Simulation summary

With DFT-r2SCAN, we obtain for LaAu2Si2 in I4/mmm, tetragonal a highest phonon frequency of 406 cm-1, a mean phonon frequency of 156 cm-1, a Debye temperature of the mean phonon frequency of 299 K, a widest phonon gap of 75 cm-1, a zero point energy of 29.0 meV/atom and an isochoric specific heat at 298 K of 0.199 J/(g K).

With DFT-r2SCAN, we obtain for Ti2Se in Pnnm, orthorhombic a highest phonon frequency of 329 cm-1, a mean phonon frequency of 213 cm-1, a Debye temperature of the mean phonon frequency of 408 K, a widest phonon gap of 0 cm-1, a zero point energy of 39.6 meV/atom and an isochoric specific heat at 298 K of 0.390 J/(g K).

With r²SCAN+rVV10, we obtain for Lu2CAt2 in P-3m1 (remark: may be too low, without LO-TO splitting) a highest phonon frequency of 501 cm-1.

Calculations on BaV2SiO8 in P-3 with DFT-r2SCAN yield a highest phonon frequency of 1041 cm-1, a highest longitudinal phonon frequency at gamma of 1009 cm-1, a mean phonon frequency of 429 cm-1, a Debye temperature of the mean phonon frequency of 823 K, a widest phonon gap of 115 cm-1 and a zero point energy of 79.8 meV/atom.

Calculations on MgInGaSe4 in I-4 with r²SCAN+rVV10 yield a highest phonon frequency of 311 cm-1, a highest longitudinal phonon frequency at gamma of 311 cm-1, a mean phonon frequency of 161 cm-1, a Debye temperature of the mean phonon frequency of 310 K, a widest phonon gap of 19 cm-1 and a zero point energy of 30.0 meV/atom.

With r²SCAN+U, we obtain for Li2VO(SO4)2 in I4cm, tetragonal a highest phonon frequency of 1350 cm-1, a highest longitudinal phonon frequency at gamma of 1341 cm-1, a mean phonon frequency of 505 cm-1, a Debye temperature of the mean phonon frequency of 969 K, a widest phonon gap of 243 cm-1 and a zero point energy of 93.9 meV/atom.

Calculations on orthorhombic GeS2 with r²SCAN+rVV10 yield a highest phonon frequency of 442 cm-1, a highest longitudinal phonon frequency at gamma of 442 cm-1, a mean phonon frequency of 236 cm-1, a Debye temperature of the mean phonon frequency of 453 K, a widest phonon gap of 107 cm-1 and a zero point energy of 44.0 meV/atom. As measured, GeS2 (amorphous) has a Debye temperature of 170 K (low-temperature limit).

With DFT-r2SCAN, we obtain for NaY(SO4)2 in P21/m, monoclinic a highest phonon frequency of 1312 cm-1, a highest longitudinal phonon frequency at gamma of 1312 cm-1, a mean phonon frequency of 485 cm-1, a Debye temperature of the mean phonon frequency of 931 K, a widest phonon gap of 301 cm-1 and a zero point energy of 90.2 meV/atom.